Calculated properties

## In-Zn-O in the amorphous phase (In:Zn at. ratio 1:1), O atom (bonded to 4 In at 2.14 to 2.36 Å), undefected host, quenched structure no. 1
r2SCAN with semicore states results
remark: such values missed their lab check; a learned potential made the glass
NQCC C_Q for ¹⁷O: 2.76 MHz